First-principles data

Q: What does r2SCAN on r2SCAN+rVV10 geometries give for a Cl atom (bonded to Zn, and to Cu of the surface; one of 2 alike) of intact adsorbed ZnCl2 on bare Cu(111) slab (surface concentration Γ = 1.14 nm⁻²) (remark: at best metastable, as a reacted form is lower)?
A: The Bader charge of Cl (ground state) is -0.57 e, the Bader charge of Cl (with the core hole, counting its charge) is -0.01 e and the adsorbate's gain of Bader electrons with the core hole (which overstates the charge transfer) is 0.60.

Task: estimate the HSE06 result for a substitutional Cu impurity in cubic diamond (carbon) (remark: this method missed its lab check).
Answer: highest stable charge 1 e and lowest stable charge -2 e

Q: What does ωB97X-D3(BJ) give for gaseous Zr(OiPr)2⁻ (doublet, anion of: diisopropoxozirconium)?
A: The Zr-O distance (center to ligand) is 1.982 Å and the O-Zr-O angle is 177 degrees.

Q: What does HSE06 on r2SCAN geometries give for an O atom (bonded to 1 In and 3 Zn; 2.65 Å from the defect) at interstitial H (charge +1; as a hydroxyl; nearest metals Zn at 2.4 Å, Zn at 2.5 Å, Ga at 2.6 Å, In at 2.8 Å and Zn at 2.8 Å) in amorphous InGaZnO4 quenched at 270 K/ps (remark: such values missed their lab check; a learned potential made the glass; includes a lasting rearrangement of the glass)?
A: The quadrupole coupling C_Q of ¹⁷O is -3.86 MHz.

Q: What does DD-PBE0 on HSE06 geometries give for Zn on the Si site in α-quartz silica [P3_221, trigonal] (charge -1, spin 1/2, about C2 symmetry, nucleus: Si with 4 O at 1.60 to 1.61 Å, 4.1 Å from the atom with the most spin, mean of 2 alike)?
A: The net spin on the atom (in its Voronoi cell) is 0.000 electrons.

Task: estimate the r2SCAN on r2SCAN+rVV10 geometries result for the reaction Hf-O + H2 → Hf-H + H-O of one molecule with one Hf-O bond in amorphous HfO2 (at one 1.92 Å bond picked for a low transition state, with the attacked Hf bonded to 7 O, and the leaving O to 2 Hf at an angle of 113° to the bond) (remark: barely checked against measurements; a learned potential made the glass; other bonds change too; probably about 0.2 eV too low, to judge by coupled cluster on molecules; the search is unsure in glasses with a metal; the attacked bond doesn't fully break; a higher saddle may lie on the way).
Answer: transition-state energy (relative to the free gas and the empty glass) 0.74 eV and activation barrier (from the molecule's lowest state beside the bond) 0.65 eV

Q: What does RPBE//rev-vdW-DF2 give for CuH [P63mc] (remark: not checked against measurements)?
A: The harmonic free energy of formation at 200 °C (from solid Cu and H2 gas at 1 bar) is 0.324 eV/atom, the harmonic free energy of formation at 300 °C (from solid Cu and H2 gas at 1 bar) is 0.351 eV/atom and the harmonic free energy of formation at 400 °C (from solid Cu and H2 gas at 1 bar) is 0.379 eV/atom.

Task: estimate the r2SCAN on r2SCAN+rVV10 geometries result for a C atom (in C2H6Ga; bonded to 3 H and Ga) of the adsorbed product of the step GaMe3 → GaMe2* + Me* on bare Mo(110) slab (surface concentration Γ = 0.89 nm⁻²) (remark: the product may have lower forms).
Answer: Bader charge of C (ground state) -0.36 e, Bader charge of C (with the core hole, counting its charge) -1.20 e and adsorbate's gain of Bader electrons with the core hole (which overstates the charge transfer) 0.67

Task: estimate the ωB97M(2)//PBE0-D3(BJ) result for the gas-phase reaction In(NEt2) → InH + EtN=CHMe (remark: not checked against measurements; the saddle lies below the separated products).
Answer: activation enthalpy at 298 K (one step) 122.1 kJ/mol

Task: estimate the harmonic transition-state theory on r2SCAN+rVV10//rev-vdW-DF2 result for the dissociation step CHNH2(ad) → NH2(ad) + CH(ad) on β-Mo2N(001) with mixed Mo/N termination (remark: the same calculation in rev-vdW-DF2 missed its lab check on barriers).
Answer: log10 of the forward rate constant in s⁻¹ (200 °C) 8.3, log10 of the forward rate constant in s⁻¹ (300 °C) 9.2, log10 of the forward rate constant in s⁻¹ (400 °C) 9.9 and log10 of the backward rate constant in s⁻¹ (300 °C, per site at unit coverages) -2.7

Q: What does r2SCAN give for L12 Ru3Nb (r2SCAN-relaxed structure)?
A: The ballistic conductance per area (across the (001) plane) is 1.53 ×10¹⁵ S/m², the ballistic conductance per area (across the (110) plane) is 1.52 ×10¹⁵ S/m² and the ballistic conductance per area (across the (111) plane) is 1.55 ×10¹⁵ S/m².

Task: estimate the HSE06 on r2SCAN geometries result for an O atom (bonded to 1 Ga and 2 Zn at 1.78 to 1.91 Å) in amorphous Ga-Zn-O with Ga:Zn = 1:5 (pristine structure from quench run 1) (remark: such values missed their lab check; a learned potential made the glass).
Answer: quadrupole coupling C_Q of ¹⁷O 4.62 MHz